DFT results

compound & space group & method & volume [Å^3/atom] \\
\hline
Bi$_{2}$Sr$_{2}$Te$_{5}$ & P$\bar{3}$m1, #164 & r²SCAN & 37 \\
CdBa$_{2}$TeO$_{6}$ & R$\bar{3}$, #148 & r²SCAN & 15 \\
Ba$_{4}$SI$_{3}$ & P2/c, #13 & PBEsol & 38 \\
Sn$_{2}$Sc$_{2}$Ca$_{2}$O & I4/mmm, #139 & r²SCAN+rVV10 & 23 \\
Y6Te2S & P21/c & r²SCAN & 28 \\
Hf$_{2}$Te & C2/m, #12 & PBEsol & 23 \\
AlCo$_{2}$B$_{2}$ & Cmmm, #65 & r²SCAN & 9 \\
Bi$_{2}$Pb$_{2}$Hg & I4/mmm, #139 & r²SCAN+rVV10 & 36 \\
NiAs-type nickel bismuthide & - & r²SCAN & 19 \\
InNb$_{4}$C$_{2}$As & P$\bar{6}$m2, #187 & r²SCAN & 15 \\
Ni$_{2}$W$_{4}$C & Fd$\bar{3}$m, #227 & r²SCAN & 13 \\
Gd$_{4}$Na$_{5}$Si$_{4}$O$_{16}$F & I$\bar{4}$, #82 & r²SCAN & 12 \\
Mn3Al5 & I4/mmm & r²SCAN & 14 \\
CuY$_{2}$Ge$_{4}$O$_{12}$ & P$\bar{1}$, #2 & r²SCAN+U & 13 \\
Mo$_{2}$Sc$_{5}$C$_{7}$ & Imm2, #44 & r²SCAN & 12 \\
LaGeH & Pnma, #62 & r²SCAN & 18 \\